1. tetragonal La-Y-Cu-Bi compound LaYCu2Bi4 (P4mm): r²SCAN+rVV10 electronic density of states at the Fermi level N(EF) 0.28 per eV per atom